Calculated properties

crystal  functional  remark  site-exchange rate per path with a top-layer atom, 25 °C [s⁻¹]  site-exchange rate per path with a top-layer atom, 100 °C [s⁻¹]  site-exchange rate per path with a top-layer atom, 250 °C [s⁻¹]  site-exchange rate per path with a top-layer atom, 400 °C [s⁻¹]
isolated Cu adatom on Cu(111) with in-surface Ta at a concentration of 1/4 ML  transition-state theory on RPBE with r2SCAN+rVV10's prefactor  not checked against measurements; the added element's arrangement is assumed; the prefactor is assumed, and may be tenfold off  5.6e+06  8e+07  1.7e+09  8.9e+09
single Ru adatom on a 1-ML pseudomorphic Ag overlayer on Mo(110)  transition-state theory on PBEsol with r2SCAN+rVV10's prefactor  not checked against measurements; the clean slab's structure differs between functionals; the added element's arrangement is assumed; the prefactor is assumed, and may be tenfold off  0.014  10  19000  1.2e+06
single Mo adatom on Ta(110) with Mg in a quarter of its top layer  transition-state theory on RPBE with r2SCAN+rVV10's prefactor  not checked against measurements; the adatom is metastable, as it's lower once it enters or rearranges the surface; the added element's arrangement is assumed; the prefactor is assumed, and may be tenfold off  0.98  390  360000  1.6e+07
isolated W adatom on W(110) with in-surface Pt at a concentration of 1/4 ML  transition-state theory on RPBE with r2SCAN+rVV10's prefactor  not checked against measurements; the added element's arrangement is assumed; the prefactor is assumed, and may be tenfold off  0.00012  0.23  1300  150000